Task: estimate the CHGNet 0.3.0 (machine-learned potential) result for rhombohedral CHf2N (R-3m) (+2% uniaxial strain parallel to [0001]).
Answer: energy difference ΔE with respect to the unstrained lattice 3.835 meV/atom and uniaxial normal stress (compression negative) 4.590 GPa

Q: What does PET-OMat-S (machine-learned potential) give for ZnSnCTe (I212121) (+1% biaxial strain in the (001) plane)?
A: The energy difference ΔE with respect to the unstrained lattice is 1.623 meV/atom and the direction-averaged in-plane stress σip (positive for tension) is 1.152 GPa.

Task: estimate the PBEsol+D3 result for In5AlN6 (P3m1) (+1.5% biaxial strain in the (0001) plane, other dimensions held).
Answer: energy difference ΔE with respect to the unstrained lattice 6.384 meV/atom and direction-averaged in-plane stress σip (positive for tension) 4.426 GPa

Task: estimate the PET-OMat-S (machine-learned potential) result for calcite (calcium carbonate) ((0001) plane strained biaxially by +0.8%).
Answer: energy difference ΔE with respect to the unstrained lattice 0.716 meV/atom and direction-averaged in-plane stress σip (positive for tension) 1.080 GPa

Q: What does rev-vdW-DF2 give for h-BN (P63/mmc) (+1.8% shear strain between [1-100] and [11-20])?
A: The energy difference ΔE with respect to the unstrained lattice is 3.089 meV/atom and the τ is 6.113 GPa.

Task: estimate the r²SCAN result for anhydrite (CaSO4) (Cmcm) (+1.6% uniaxial strain along [100], other dimensions held).
Answer: energy difference ΔE with respect to the unstrained lattice 0.928 meV/atom and uniaxial normal stress (compression negative) 2.057 GPa

Task: estimate the PET-OMAD-S (machine-learned potential) result for tetragonal zinc phosphide ((001) plane strained biaxially by -1.6%).
Answer: energy difference ΔE with respect to the unstrained lattice 3.103 meV/atom and direction-averaged in-plane stress σip (positive for tension) -1.770 GPa

Q: What does PET-MAD-S 1.6 (machine-learned potential) give for Pb2SnHfO6 (R3m) (-3% uniaxial strain along [11-20])?
A: The energy difference ΔE with respect to the unstrained lattice is 8.195 meV/atom and the uniaxial normal stress (compression negative) is -6.174 GPa.

Task: estimate the DFT-LDA result for tetragonal HfO6SnSr2 (P4/m) ((001) plane strained biaxially by +1%).
Answer: energy difference ΔE with respect to the unstrained lattice 2.549 meV/atom and direction-averaged in-plane stress σip (positive for tension) 3.101 GPa

Q: What does rev-vdW-DF2 give for rhombohedral Ga2GeTe4 (R3m) ((0001) plane strained biaxially by +0.8%)?
A: The energy difference ΔE with respect to the unstrained lattice is 0.962 meV/atom and the direction-averaged in-plane stress σip (positive for tension) is 0.692 GPa.

Q: What does PET-OMAD-S (machine-learned potential) give for tetragonal Ba2O6TiZr (P4/mmm) (-1% uniaxial strain parallel to [001])?
A: The energy difference ΔE with respect to the unstrained lattice is 1.143 meV/atom and the uniaxial normal stress (compression negative) is -2.713 GPa.

Q: What does SCAN give for tetragonal GaInSe2 (P4/mmm) ((001) plane strained biaxially by +3%) (remark: doubtful)?
A: The energy difference ΔE with respect to the unstrained lattice is 9.010 meV/atom.

Q: What does DFT-LDA give for Zn2GaAl3O8 (Cm) (-4.5% biaxial strain in the (010) plane, other dimensions held)?
A: The energy difference ΔE with respect to the unstrained lattice is 65.67 meV/atom and the direction-averaged in-plane stress σip (positive for tension) is -25.66 GPa.

Task: estimate the PBE+D3(BJ) result for W2SSe3 (P3m1) (+1.5% biaxial strain in the (0001) plane, other dimensions held).
Answer: energy difference ΔE with respect to the unstrained lattice 6.460 meV/atom and direction-averaged in-plane stress σip (positive for tension) 3.583 GPa

Q: What does PET-OMat-S (machine-learned potential) give for rhombohedral Cr3O6Ti (R3) (under +1.5% shear between [1-100] and [0001])?
A: The energy difference ΔE with respect to the unstrained lattice is 0.695 meV/atom and the τ is 1.444 GPa.

Task: estimate the AM05 result for orthorhombic Al3AsP2 (Imm2) (+1% uniaxial strain parallel to [001]).
Answer: energy difference ΔE with respect to the unstrained lattice 0.531 meV/atom and uniaxial normal stress (compression negative) 0.812 GPa

Q: What does GGA-PBEsol give for orthorhombic AsFe2LaN (Cmcm) (+2% (100) biaxial strain, out-of-plane dimension fixed) (remark: doubtful)?
A: The energy difference ΔE with respect to the unstrained lattice is 13.12 meV/atom.

Q: What does MEAM (force field) give for PtNi3 (C2/m) (+2% uniaxial strain along [010])?
A: The energy difference ΔE with respect to the unstrained lattice is 3.144 meV/atom and the uniaxial normal stress (compression negative) is 3.617 GPa.

Q: What does GGA-PBEsol give for monoclinic O8Ti3Zr (P2/m) ((010) plane strained biaxially by -3%)?
A: The energy difference ΔE with respect to the unstrained lattice is 23.32 meV/atom and the direction-averaged in-plane stress σip (positive for tension) is -11.77 GPa.

Task: estimate the EAM (force field) result for B2 MgAg (Pm-3m) (+3% uniaxial strain along [110]).
Answer: energy difference ΔE with respect to the unstrained lattice -0.052 meV/atom and uniaxial normal stress (compression negative) 0.268 GPa

Task: estimate the Stillinger-Weber (force field) result for CdHgZn2S4 (P3m1) (+2% biaxial strain in the (10-10) plane).
Answer: energy difference ΔE with respect to the unstrained lattice 7.142 meV/atom and direction-averaged in-plane stress σip (positive for tension) 2.455 GPa

Task: estimate the MACE-MPA-0 (machine-learned potential) result for β-tin silicon (I4_1/amd) (+4.5% uniaxial strain parallel to [110]).
Answer: energy difference ΔE with respect to the unstrained lattice 12.12 meV/atom and uniaxial normal stress (compression negative) 5.567 GPa

Task: estimate the DFT-LDA result for hexagonal MoTe4W (P-6m2) ((0001) plane strained biaxially by +1.5%).
Answer: energy difference ΔE with respect to the unstrained lattice 5.853 meV/atom and direction-averaged in-plane stress σip (positive for tension) 2.539 GPa

Q: What does PET-OMat-S (machine-learned potential) give for cubic AlCo2Cr (Fm-3m) ((001) plane strained biaxially by +1.6%)?
A: The energy difference ΔE with respect to the unstrained lattice is 4.526 meV/atom and the direction-averaged in-plane stress σip (positive for tension) is 3.980 GPa.

Task: estimate the GGA-PBEsol result for rhombohedral GaIn3N7Sc3 (R3m) ((0001) plane strained biaxially by +2.25%) (remark: doubtful).
Answer: energy difference ΔE with respect to the unstrained lattice 15.12 meV/atom

Q: What does GGA-PBE give for monoclinic Cd3Ga2O8Sn (Cm) (+2% (100) biaxial strain, out-of-plane dimension fixed)?
A: The energy difference ΔE with respect to the unstrained lattice is 8.251 meV/atom and the direction-averaged in-plane stress σip (positive for tension) is 4.998 GPa.

Q: What does PET-OMat-S (machine-learned potential) give for monoclinic Co3NiSi8 (C2/m) (+3% (100) biaxial strain, out-of-plane dimension fixed)?
A: The energy difference ΔE with respect to the unstrained lattice is 21.83 meV/atom and the direction-averaged in-plane stress σip (positive for tension) is 9.108 GPa.

Q: What does rVV10 give for monoclinic S2SnZn (Pm) (-1% uniaxial strain parallel to [100])?
A: The energy difference ΔE with respect to the unstrained lattice is 0.157 meV/atom and the uniaxial normal stress (compression negative) is -0.202 GPa.

Q: What does CHGNet 0.3.0 (machine-learned potential) give for 3C-SiC (F-43m) (+2% biaxial strain in the (111) plane, other dimensions held)?
A: The energy difference ΔE with respect to the unstrained lattice is 11.92 meV/atom and the direction-averaged in-plane stress σip (positive for tension) is 8.784 GPa.

Q: What does MEAM (force field) give for rhombohedral C3Si2 (R3m) (+1.5% (0001) biaxial strain, out-of-plane dimension fixed)?
A: The energy difference ΔE with respect to the unstrained lattice is 5.977 meV/atom and the direction-averaged in-plane stress σip (positive for tension) is 6.946 GPa.

Task: estimate the PET-OMat-S+D3(BJ) (machine-learned potential) result for orthorhombic Al4As3P (Amm2) ((001) plane strained biaxially by +2.25%).
Answer: energy difference ΔE with respect to the unstrained lattice 7.392 meV/atom and direction-averaged in-plane stress σip (positive for tension) 2.349 GPa

Q: What does CHGNet 0.3.0+D3(BJ) (machine-learned potential) give for monoclinic GeHfO8Ti2 (P2) ((001) plane strained biaxially by -1.2%)?
A: The energy difference ΔE with respect to the unstrained lattice is 2.864 meV/atom and the direction-averaged in-plane stress σip (positive for tension) is -3.009 GPa.